First-principles data

A fluorine atom occupying a sulfur lattice site (FS) in ScPSe3S [P-1] was studied in r²SCAN+rVV10 with HSE06 band edges, where its (0/-) CTL above the VBM equals 1.04 eV and its (0/-) CTL below the CBM equals 0.96 eV. An oxygen atom occupying a bromine lattice site (OBr) in K2SeBr6 [P4/mnc] (Wyckoff 4e, x = 0, y = 0, z = 0.24) was studied in r²SCAN+rVV10 with HSE06 band edges, where its (0/-) CTL above the VBM equals 1.17 eV and its (0/-) CTL below the CBM equals 1.30 eV. Within r²SCAN with HSE06 band edges, a missing magnesium atom (VMg) in MgSn2O3 [Pnma] is found to have a (0/-) CTL above the VBM of 0.04 eV, a (0/-) CTL below the CBM of 1.59 eV, a (-/2-) CTL above the VBM of 0.15 eV and a (-/2-) CTL below the CBM of 1.47 eV. Within DD-RSH-CAM, a nitrogen antisite on the oxygen site (NO) in Ag3NSeO3 [R3c] is found to have a (0/-) CTL above the VBM of 1.46 eV and a (0/-) CTL below the CBM of 1.12 eV.